PBE+D3(BJ) gives Al substituting for Zn in SnZnSe2 (space group R3m) (14.3% Al) an a-axis length of 3.962 Å, a c-axis length of 23.57 Å, an average bond length at the dopant site (3 nearest neighbors) of 2.372 Å and a lattice volume change on a per-atom basis of -0.093 %.
r2SCAN meta-GGA gives oxygen-site phosphorus (site 3 of 3) in orthorhombic TiV₃O₈ (space group Cmmm) (substitution level 1/16) an a-axis length of 6.299 Å, a lattice parameter b of 7.495 Å, a c-axis length of 5.743 Å, an average bond length at the dopant site (3 nearest neighbors) of 2.340 Å and a lattice volume change on a per-atom basis of 14.17 %.
r2SCAN meta-GGA predicts that tellurium-site antimony in tetragonal lanthanum copper oxytelluride (space group P4/nmm) (substitution level 1/8) has an a-axis length of 4.169 Å, a c-axis length of 9.421 Å, an average bond length at the dopant site (4 nearest neighbors) of 2.573 Å and a lattice volume change on a per-atom basis of 0.127 %.
DFT (PBEsol) gives monoclinic SnSi₇C₈ (space group Pm) an a-axis length of 5.441 Å, a lattice parameter b of 3.137 Å and a c-axis length of 10.29 Å.
DFT (PBEsol) gives VFeBi (space group F-43m) an a-axis length of 5.857 Å.
DFT (PBEsol) predicts that phosphorus-site arsenic in rhombohedral TaNbMoP₃ (space group R3) (substitution level 1/12) has an a-axis length of 5.662 Å, a c-axis length of 9.838 Å, an average bond length at the dopant site (6 nearest neighbors) of 2.544 Å and a lattice volume change on a per-atom basis of 0.905 %.
DFT (PBE) gives sodium-site lead in rhombohedral NaLiTaNbO₆ (space group R3) (substitution level 1/4) an a-axis length of 5.469 Å, a c-axis length of 13.91 Å, an average bond length at the dopant site (6 nearest neighbors) of 2.589 Å and a lattice volume change on a per-atom basis of 2.746 %.
DFT (PBEsol) predicts that monoclinic Mg₃ZnO₄ (space group Pm) has an a-axis length of 5.106 Å, a lattice parameter b of 3.282 Å, a c-axis length of 5.659 Å, a volumetric mass density of 3.542 g/cm^3, a mean nearest-neighbour distance of 1.970 Å and an average distance from Zn to its 4 nearest neighbors of 1.986 Å.
DFT (PBEsol) gives Hf2SnSiO8 (space group I-4m2) an a-axis length of 6.681 Å, a c-axis length of 6.361 Å, a volumetric mass density of 7.390 g/cm^3, a mean nearest-neighbour distance of 1.839 Å and an average distance from Si to its 4 nearest neighbors of 1.653 Å.
DFT (PBE) gives tetragonal CaMn₂Pb₂ (space group I4/mmm) (remark: not the ground state) an a-axis length of 4.519 Å, a c-axis length of 12.49 Å, a volumetric mass density of 7.346 g/cm^3, a mean nearest-neighbour distance of 2.918 Å and a minimum atomic pair distance r_min of 2.761 Å.
r2SCAN meta-GGA predicts that zinc-site gallium in gahnite (zinc aluminate) (12.5% Ga-doped) has an a-axis length of 8.103 Å, an average bond length at the dopant site (4 nearest neighbors) of 1.953 Å and a lattice volume change on a per-atom basis of 0.836 %.
DFT (PBE) predicts that In substituting for Mg in SrMg2As2 (space group P-3m1) (under -3% of biaxial strain in the (0001) plane (on the ordered crystal's own axes), 25% In) has an a-axis length of 4.311 Å, a c-axis length of 7.945 Å, an average bond length at the dopant site (4 nearest neighbors) of 2.843 Å and a lattice volume change on a per-atom basis of 4.938 %.